RhIrIn2 [Pmmm] by DFT-r2SCAN -> average interband contribution to Im(ε) in the 800–2500 nm range 18